First-principles data

r2SCAN gives Rb3SbBr6 in Fm-3m a unit-cell parameter a of 11.98 Å, a crystal density of 3.314 g cm⁻³, a mean nearest-neighbour distance of 3.120 Å, a shortest Br nearest-neighbour distance of 2.788 Å and a d_max from Br to its first coordination shell of 2.788 Å.
PET-OMat-S (machine-learned potential) gives FeCoPd in Pnma a min. optical phonon freq. at Γ (imag. as negative) of 103.3 cm^-1.
LDA gives TiW in Cmmm (remark: doubtful: it includes the strain energy of another functional's geometry) a configurational energy (Fd-3m ordering taken as zero) of 15.84 meV per atom.
MACE-MPA-0 (machine-learned potential) predicts that LaIrAs in I41md (-3% uniaxial strain along [100]) has a ΔE vs. the undeformed cell of 4.586 meV per atom and a uniaxial stress (tension positive) of -2.208 GPa.
PBEsol predicts that MnFe3Pt12 in Im-3m (remark: not the ground state) has a bulk modulus B0 of 254 GPa.
HSE06 predicts that NdScOS2 in P4/nmm has a net magnetic moment μ of 0.59 μB per atom.
r2SCAN predicts that La5ScSb6 in C2/m has an average of the 6 shortest interatomic distances from the Sc site of 3.098 Å.
PBEsol predicts that MgCoIr2B in P4/mmm has a cell volume per atom of 12.6 A^3/atom.
WC predicts that Cu2SrSnSe4 in I-42m (P = 6 GPa) has a calculated band-gap energy of 0.00 eV.
PBEsol predicts that RbBeAs in P6_3/mmc has a direction-averaged hole mass mh (harmonic mean) of 0.308 mₑ, a Voigt–Reuss–Hill shear modulus of 30.38 GPa, an isotropic Young's modulus in the Voigt–Reuss–Hill (VRH) scheme of 72.98 GPa, a C11 of 111.2 GPa and a C12 of 26.18 GPa.
PET-OMAD-S (machine-learned potential) predicts that Cd3Sn3Se4Te2 in C2/m has a cell volume per atom of 25.8 A^3/atom.
HSE06+D3 gives LuHBrI in P-3m1 (P-3m1 order with 25% unlike pairs) an energy per atom referenced to the P-3m1-ordered phase with 10% unlike pairs of 0.089 meV per atom.